First-principles data

At the DFT-r2SCAN level, Al for Si in plane 3 (site 1, with 3 Ge and 1 Si as neighbours) at a contact of amorphous Ti0.50(Si,Ge)0.50 on Si0.5Ge0.5, wide sample 7 shows an extra volume due to the impurity atom of 0.914 Å^3, an energy remaining after the dopant is removed of 0.0011 eV and an unsigned residual change in volume following dopant removal of 0.15 Å^3.

According to DFT-r2SCAN, Ga-doped a-Ti0.50Si0.50/Si contact sample 7 (dopant on Si site 2, layer 2, coordination: 1 Ti + 4 Si) has an extra volume due to the impurity atom of -1.24 Å^3, an energy remaining after the dopant is removed of 0.0011 eV and an unsigned residual change in volume following dopant removal of 0.18 Å^3.

At the DFT-r2SCAN level, a-Ti0.50Si0.50/Si contact sample #6 with Si-site P in the film (site #10, neighbors 4 × Ti, 4 × Si) shows an extra volume due to the impurity atom of 0.574 Å^3, an energy remaining after the dopant is removed of 0.0010 eV and an unsigned residual change in volume following dopant removal of 0.048 Å^3.

At the DFT-r2SCAN level, B-doped a-Ti0.50Si0.50/Si contact sample 14 (dopant on Si site 4, layer 2, coordination: 3 Ti + 3 Si) shows an extra volume due to the impurity atom of -10.5 Å^3, an energy remaining after the dopant is removed of 0.00040 eV and an unsigned residual change in volume following dopant removal of 0.31 Å^3.